## CaGa₂O₄ (Fd3̄m, #227)
BEEF-vdW results
energy of formation: -2.19 eV/atom

## AgCuO₂ (Pmmm, #47)
vdW-DF-C09 results
energy of formation: -0.47 eV/atom

## AgBrCl (P2₁/m, #11)
r2SCAN+D3(BJ) results
energy of formation: -0.51 eV/atom

## Ti5W (P-1)
GGA-PBEsol results
energy of formation: 0.01 eV/atom

## ordered FrNa₃Te₁.₅Se₀.₅ (Fmm2, #42)
PET-MAD-S 1.6 (machine-learned potential) results
energy of formation: -1.07 eV/atom

## LiTaOsPb (F4̄3m, #216)
RPA@r2SCAN results
energy of formation: -0.01 eV/atom

## CuC2N3 (Cmcm)
r2SCAN+D3(BJ) results
energy of formation: 0.30 eV/atom

## InGaAlN₃ (Pmm2, #25)
r²SCAN results
energy of formation: -0.73 eV/atom

## LaAgCdP₂ (P3m1, #156)
PET-OMAD-S (machine-learned potential) results
energy of formation: -0.72 eV/atom

## MoNb2TaC4 (Pmm2)
HSE results
energy of formation: -0.49 eV/atom

## Ba₂ZnGa (P4/mmm, #123)
LAK results
energy of formation: -0.27 eV/atom

## Ba₃Sc₂Cu₂O₅Te₂ (I4/mmm, #139)
SevenNet-0 (machine-learned potential) results
energy of formation: -2.33 eV/atom

## AlZr3 (Pmm2)
MS1 results
energy of formation: -0.18 eV/atom

## MgAg₂SiSe₄ (I4̄2m, #121)
PET-MAD-S 1.6 (machine-learned potential) results
energy of formation: -0.60 eV/atom

## TiNi (P4/nmm, #129)
GGA-PBEsol results
energy of formation: -0.32 eV/atom
measured: TiNi (phase not stated): formation enthalpy -16.05 kcal/mol (298 K)

## LiMgBN₂ (I4̄m2, #119)
PET-OMAD-S (machine-learned potential) results
energy of formation: -0.98 eV/atom

## Zr₂Ta₂Au (I4/mmm, #139)
LDA results
energy of formation: -0.25 eV/atom

## TiPdAg₂ (Pmmn, #59)
mBEEF results
remark: doubtful: it includes the strain energy of another functional's geometry
energy of formation: -0.24 eV/atom

## ordered TaAs₁.₂₅P₀.₇₅ (P1, #1)
LDA results
energy of formation: -0.62 eV/atom

## ordered Sn₀.₂₅Si₀.₇₅S₂ (P4̄, #81)
WC results
remark: doubtful: it includes the strain energy of another functional's geometry
energy of formation: -0.57 eV/atom

## IrAg₂Cu₃ (P2/m, #10)
LAK results
remark: doubtful: it includes the strain energy of another functional's geometry
energy of formation: 0.22 eV/atom

## W₂N (P6₃/mmc, #194)
r²SCAN results
energy of formation: -0.25 eV/atom
measured: W2N (face centred cubic, Fm-3m): formation enthalpy -71 kJ/mol

## Re₃Si (Pm3̄n, #223)
WC results
remark: doubtful: it includes the strain energy of another functional's geometry
energy of formation: 0.24 eV/atom
measured: Re3Si (phase not stated): formation enthalpy -12.6 kcal/mol (298 K)

## CaHgF4 (P4/mmm), 1 + 1 superlattice
PET-MAD-S 1.6 (machine-learned potential) results
energy of formation: -2.95 eV/atom

## InGa3As2Sb2 (Pm)
PET-OMAD-S (machine-learned potential) results
energy of formation: -0.17 eV/atom

## Na2NiO2 (P-3m1)
r²SCAN results
energy of formation: -1.12 eV/atom

## ordered Mg₀.₂₅Cd₀.₇₅Te (R3m, #160)
rev-vdW-DF2 results
energy of formation: -0.58 eV/atom

## Pb₃HgSTe₃ (R3m, #160)
TPSS results
remark: doubtful: it includes the strain energy of another functional's geometry
energy of formation: -0.32 eV/atom

## Sc2TiZn6 (P6/mmm)
r²SCAN results
energy of formation: -0.34 eV/atom

## SrMgLa2 (Fm-3m)
BLYP results
energy of formation: 0.06 eV/atom

## AuNiSn (P4/nmm, #129)
MS-B86bl results
remark: doubtful: it includes the strain energy of another functional's geometry
energy of formation: -0.17 eV/atom

## CsKBiF₆ (P3m1, #156)
SevenNet-0 (machine-learned potential) results
energy of formation: -2.46 eV/atom